Ti3WZn2 [P4/mmm], Au substituting for Zn, 1 in 8 by LDA (remark: doubtful: it includes the strain energy of another functional's geometry) → substitutional energy -0.51 eV
Cd6Se5Te [Pm], Zn substituting for Cd (site 5 of 6), 1 in 12 by LDA (remark: doubtful: it includes the strain energy of another functional's geometry) → substitutional energy -0.16 eV
Sr2MgGa3Al4 [C222], Li substituting for Ga (5-fold site), 1 in 9 by HSE06 → substitutional energy 0.81 eV
WFe4Zn [F-43m], Co_Fe, site fraction 1/16 by r2SCAN → substitutional energy -0.14 eV
HgS [P42/mnm], Au_Hg, site fraction 1/16 by PET-OMat-S (machine-learned potential) → substitutional energy 0.89 eV
Zr2TiC3 [I4/mmm], W_Ti, site fraction 1/5 by HSE06 → substitutional energy 1.35 eV
W2MoAl [P42/mmc], Zn_Al, site fraction 1/8 by PBEsol → substitutional energy 0.90 eV
TiRuAl5 [P4/mmm], Hf substituting for Ti, 1 in 4 by HSE06 → substitutional energy -0.17 eV
RhCoCu2Al6 [P3m1], Ge_Al (next to 6 Al, 1 Co, 1 Cu and 3 Rh), site fraction 1/18 by SevenNet-0 (machine-learned potential) → substitutional energy 0.62 eV
wolframite InTaO4 [P2/c], Ge_Ta, site fraction 1/4 by PET-OMat-S+D3(BJ) (machine-learned potential) → substitutional energy 6.42 eV
CrVO4-type TlPO4, Cd_Tl, site fraction 1/6 by PBEsol → substitutional energy 0.18 eV
PtSe2 [R-3m], Rh_Pt, site fraction 1/8 by r2SCAN+rVV10 → substitutional energy -0.15 eV